GGA-PBEsol gives Fe4Pt4Ni(100) surface (I4/mmm, tetragonal) (12.1 Å film) a specific surface energy of 2.53 J/m².
r2SCAN+SOC gives Cu(Pd) (site 2 of 3) in Ba2Pd4As3Bi (C222, orthorhombic) (1 in 12) a mean density of states in a window of roughly ±0.4 eV centred on E_F of 0.496 states/eV per atom.
r2SCAN+SOC predicts that HfTi7N4(010) surface (Imm2, orthorhombic) (6.9 Å film) has an E_vac − E_F of 3.59 eV.
MS0 predicts that Ag(Al)^{0} (site 1 of 3) in AgAl6 (R-3m, rhombohedral) (28-atom cell, Ag-rich) (remark: doubtful: it includes the strain energy of another functional's geometry) has a formation enthalpy of -0.16 eV.
optB88-vdW gives Pt3Ag (I4/mmm, tetragonal) a mean density of states in a window of roughly ±0.4 eV centred on E_F of 1.098 states/eV per atom.
HSE predicts that Pb(Ca)^{0} in Sr2CaPbSe4 (P2/m, monoclinic) (32-atom cell) has a theoretical largest gap near E_F of 2.808 eV and a theoretical E_gap (HOMO-LUMO) of 2.808 eV.
HSE predicts that Ag substituting for Hf in Hf2Si (I4/mcm) (1 in 16) (remark: doubtful: it includes the strain energy of another functional's geometry) has a substitutional energy of 2.77 eV.
r²SCAN predicts that Cu substituting for Zn (site 3 of 4) in Zn4S3Se (R3m) (1 in 16) (remark: doubtful: the moment doesn't fit the electron count, so bands are partly filled on this k-mesh) has a theoretical largest gap near E_F of 2.064 eV and a theoretical E_gap (HOMO-LUMO) of 0.000 eV.
HSE predicts that Hf6GaSb2(10-10) surface (P-62m, hexagonal) (6.5 Å film) has a theoretical bandgap energy of 0.00 eV.
GGA-PBEsol gives Bi(Ti) (site 1 of 3) in MgTi5N6 (C2/m, monoclinic) (1 in 15) a substitutional energy of 9.06 eV.
r²SCAN gives the (110) surface of Cu2SiS3 (Cmc21) (16.3 Å film) an ionization energy of 5.44 eV.
GGA-PBEsol predicts that the (100) surface of CaRuCuSi2 (I-4m2) (11.9 Å film) has an E_vac − E_F of 4.03 eV.
HSE predicts that the (001) surface of Hf2CrN3 (Immm) (18.4 Å film) has a mean density of states in a window of roughly ±0.2 eV centred on E_F of 0.182 states/eV per atom, a degree of spin polarisation around E_F of 11.95 % and a max. atomic spin moment m_s of 2.942 μ_B.
r²SCAN predicts that a neutral Pd vacancy in Pt2Pd4B (Fddd) (28-atom cell) has an avg. 1NN radial relaxation around the defect (+ outward, − inward) of -0.048 Å and a largest displacement of a host atom of 0.091 Å.
r²SCAN gives V(O)^{0} in Ba2WAlO6 (I4/mmm, tetragonal) (30-atom cell) a mean density of states in a window of roughly ±0.4 eV centred on E_F of 0.476 states/eV per atom.
HSE gives Au(Ni) in Ni3In (Pm-3m, cubic) (1 in 24) (remark: doubtful: the cells may be in different spin or electronic states, so their differences needn't come from the stated change) a substitutional energy of -0.10 eV.